Calculated properties

| Formula | Symmetry | System | Method | Remark | Result |
|---|---|---|---|---|---|
| HfZr2TiN4 | P4/mmm | neutral Hf vacancy, 32-atom cell | r²SCAN+rVV10 | - | density of states within about 0.4 eV of the Fermi level 0.357 states/eV per atom |
| tetragonal O3 Pb1 Ru1 | I4/mcm, No. 140 | - | PBEsol | - | net magnetic moment 0.3 μB/atom |
| trigonal Ge1 Sb1 Sc1 Se5 Sn1 | P3m1, No. 156 | - | rev-vdW-DF2 | - | mean electron effective mass 0.57 m_e |
| monoclinic Cr1 Cu1 O2 | C2/m, No. 12 | Ti on the Cr site, on 1 of 8 sublattice sites | PBEsol | - | lattice constant a 4.942 Å; lattice constant b 2.953 Å; lattice constant c 5.989 Å; mean distance from the doped site to its 6 nearest neighbours 2.004 Å; change in volume per atom 0.531 % |
| triclinic Bi1 Sb5 Te9 | P1, No. 1 | - | r²SCAN+D3(BJ) | - | calculated widest gap near the Fermi level 0.364 eV; calculated gap between filled and empty levels 0.364 eV |
| InAlO3 | R3c | (11-20) surface, 5.2 Å film | PBEsol | - | ionization energy 6.5 eV |
| Ti6Ir7Al16 | Fm-3m | Nb substituting for Ti, 1 in 6 | optB86b-vdW | doubtful: it includes the strain energy of another functional's geometry | substitution energy 0.0 eV |
| cubic MnZrF6 | - | neutral missing Mn atom, calculated in a cell of 32 atoms | PBEsol | - | net spin moment of the cell 13 μB; largest spin moment on one atom 3.982 μB |